short-circuited TiN(111)/ZrO2(001)/TiN(111) capacitor with a polar Pca2_1 film and Ti-terminated electrodes, 8 cation planes thick, rock-salt TiN strained to fit the film, abrupt single-domain model, polarization counted from cubic fluorite, polarized from bottom to top, with one O moved from the film's outermost layer into the electrode at the bottom interface, one per 80 Å², neutral cell | r2SCAN+rVV10 (remark: not checked against measurements; an electrode reconstructed; the defect may be spread over several sites) | distance from the vacancy to the nearest Zr atom after relaxation 1.88 Å | distance from the vacancy to the nearest O atom after relaxation 2.39 Å | post-relaxation distance between the moved O and the closest Ti 2.12 Å | post-relaxation distance between the moved O and the closest N 2.94 Å
short-circuited IrO2(100)/ZrO2(001)/IrO2(100) capacitor with a polar Pca2_1 film and O-terminated electrodes, 8 cation planes thick, rutile IrO2 strained to fit the film, single domain, polarization counted from cubic fluorite, polarized from bottom to top, with one O moved from the film's outermost layer into the electrode at the top interface, one per 80 Å², neutral cell | r2SCAN+rVV10 (remark: not checked against measurements; an electrode reconstructed; the film didn't stay uniform, so its phase and any polarization are only the starting ones) | distance from the vacancy to the nearest Zr atom after relaxation 2.00 Å | distance from the vacancy to the nearest O atom after relaxation 2.03 Å | distance from the vacancy to the nearest Ir atom after relaxation 1.56 Å | distance from the moved O to the nearest O (after relaxation) 1.36 Å | post-relaxation distance between the moved O and the closest Ir 1.84 Å
Zr/o-Hf0.5Zr0.5O2/Zr stack in short circuit ((001)-oriented Pca2_1 film, (0001)-oriented metal), 8 cation planes thick, ordered alloy, hcp Zr strained to fit the film, abrupt single-domain model, polarization counted from cubic fluorite, polarized from bottom to top, with one O moved from the film's outermost layer into the electrode at the bottom interface, one per 79 Å², neutral cell | r2SCAN+rVV10 (remark: not checked against measurements; the electrode is strained by up to 6.6%; an electrode reconstructed) | distance from the vacancy to the nearest Zr atom after relaxation 2.01 Å | distance from the vacancy to the nearest O atom after relaxation 2.70 Å | distance from the vacancy to the nearest Hf atom after relaxation 2.70 Å | post-relaxation distance between the moved O and the closest Zr 2.16 Å
V/o-Hf0.5Zr0.5O2/V stack in short circuit ((001)-oriented Pca2_1 film, (110)-oriented metal), 8 cation planes thick, ordered alloy, bcc V strained to fit the film, abrupt single-domain model, polarization counted from cubic fluorite, polarized from bottom to top, with one O moved from the film's outermost layer into the electrode at the top interface, one per 79 Å², neutral cell | r2SCAN+rVV10 (remark: not checked against measurements) | distance from the vacancy to the nearest Zr atom after relaxation 2.54 Å | distance from the vacancy to the nearest V atom after relaxation 1.54 Å | distance from the vacancy to the nearest O atom after relaxation 2.32 Å | distance from the vacancy to the nearest Hf atom after relaxation 1.93 Å | post-relaxation distance between the moved O and the closest V 1.91 Å